DFT results

crystal; system; method; remark; result
180° (100) domain wall of tetragonal PbTi0.833Zr0.167O3; single random configuration of 180 sites; r2SCAN+rVV10; -; "mean bond length of Pb (inside a domain) 2.691 Å; mean bond length of Ti (inside a domain) 1.963 Å; mean bond length of Zr (inside a domain) 2.103 Å; mean bond length of Pb (at the wall) 2.850 Å; mean bond length of Ti (at the wall) 1.971 Å; mean bond length of Zr (at the wall) 2.096 Å"
defect-pyrochlore PbHfO3; stress-free, space group Ima2; r2SCAN+rVV10; "not checked against measurements; the defect-pyrochlore cell's phonons weren't tested"; "mean bond length of Pb 2.295 Å; effective coordination number of Pb 3; mean bond length of Hf 2.078 Å; effective coordination number of Hf 5.9"
PbSnO3 defect pyrochlore; stress-free, space group Ima2; r2SCAN+rVV10; "not checked against measurements; the defect-pyrochlore cell's phonons weren't tested"; "mean bond length of Pb 2.308 Å; effective coordination number of Pb 3.1; mean bond length of Sn 2.062 Å; effective coordination number of Sn 5.9"
the 180° domain wall on (100) in tetragonal PbTi0.667Hf0.333O3; one random arrangement of 180 sites; r2SCAN+rVV10; -; "mean bond length of Pb (inside a domain) 2.758 Å; mean bond length of Ti (inside a domain) 1.991 Å; mean bond length of Hf (inside a domain) 2.083 Å; mean bond length of Pb (at the wall) 2.808 Å; mean bond length of Ti (at the wall) 1.992 Å; mean bond length of Hf (at the wall) 2.080 Å"
perovskite modification of PbTiO3; (001) film at +1% biaxial strain, space group Amm2; r2SCAN+rVV10; not checked against measurements; "mean bond length of Pb 2.687 Å; shortest bond of Pb 2.422 Å; effective coordination number of Pb 9.1; largest displacement of Pb from its ideal site 0.40 Å; mean bond length of Ti 1.923 Å; shortest bond of Ti 1.837 Å"